Task: estimate the r2SCAN result for Ba3Si6O9N4 in P3.
Answer: self-trapped electron level depth 2.56 eV, electron self-trapping energy 0.82 eV and small electron polaron binding energy on a metal or metalloid site 0.82 eV

Q: What does r2SCAN give for ScMgMo in P4/nmm?
A: The bulk modulus is 74 GPa.

Q: What does r2SCAN give for Fe2CoAl in Immm?
A: The modulus of elasticity in shear is 94 GPa and the elastic modulus is 235 GPa.

Q: What does r2SCAN give for BaPb(BO3)2 in R-3?
A: The density is 5.58 g/cm3, the energy above the convex hull of competing phases is -7 meV/atom and the energy of cohesion is 5.72 eV/atom.